First-principles data

compound; case; functional; static dielectric constant perpendicular to c at fixed strain; c-axis static dielectric constant, strain-clamped
wurtzite Al₀.₇₅Sc₀.₂₅N with Zn on 12.5% of the cation sites and compensating vacancies on 4.17% of the N sites; 0 GPa, Al₃₀Sc₁₂Zn₆N₄₆ quasirandom supercell, single configuration; r2SCAN+rVV10; 9.62; 13.70